First-principles data

Ag2ZnO2 [#15] by AMSET without the carriers' screening of phonons (r2SCAN's bands fitted to HSE06's, with spin-orbit coupling) -> mobility of electrons at 900 K by AMSET 20 cm²/(V s), peak power factor with electrons at 900 K by AMSET 6.5 μW/(cm K²), Seebeck coefficient with 10¹⁹ electrons per cm³ at 900 K by AMSET -345 μV/K, peak figure of merit with electrons at 900 K for an assumed lattice 0.43, mobility of electrons at 900 K by AMSET along the second-best axis 19 cm²/(V s), rate at which polar phonons scatter electrons in the pure crystal at 900 K 162.0 per ps
B3 BeTe, temperature: 900, bands: hse06, carriers: electrons, doping: 19 by AMSET without the carriers' screening of phonons (r2SCAN's bands fitted to HSE06's, with spin-orbit coupling) -> mobility of electrons at 900 K by AMSET 60 cm²/(V s), mobility of electrons at 900 K by AMSET along the second-best axis 60 cm²/(V s), share of polar phonons in the pure crystal's scattering of electrons at 900 K 76 %, rate at which polar phonons scatter electrons in the pure crystal at 900 K 56.0 per ps, mobility with 10¹⁹ electrons per cm³ at 900 K by AMSET 42 cm²/(V s), conductivity with 10¹⁹ electrons per cm³ at 900 K by AMSET 67 S/cm